Computed values

Compound & Space group & System & Method & Result \\
\hline
rhombohedral InF₃ & R3̄c & - & r2SCAN+rVV10, averaged at 300 K & mean hole mass 6.58 mₑ \\
Y2RuPd & Fm-3m & (110) surface & r2SCAN+rVV10 & surface energy 1.63 J/m2 \\
orthorhombic La₃Al₂Ge₂ & Immm & - & DFT (PBE) & density 5.56 g/cm³; energy above competing phases -7 meV/atom; cohesive energy 4.57 eV/atom; states at Fermi level 0.52 per eV per atom \\
Li-doped ZnSe (10^18 cm⁻³) grown at 1000 °C with an anion share of 1 & - & - & HSE (33% exact exchange) defect energies with mass action & log10 of the holes per cm³ 17.72; log10 of the solubility per cm³ 20.42; supersaturation -0.624 eV \\